Computed values

At the r²SCAN level, Co2PdTe4 [Fd-3m] shows an average volume per atom of 22.2 Å³/atom.
At the r2SCAN+U level, K$_{2}$FeO$_{4}$ [Pnma] shows a B$_{0}$ of 32 GPa.
According to r2SCAN+rVV10, MgSi$_{2}$P$_{2}$Cl$_{2}$ [R3m] has an enthalpy of formation of -1.04 eV/atom.
At the r²SCAN level, ScZr$_{3}$MoTc$_{7}$ [Pmm2] shows a B$_{0}$ of 203 GPa.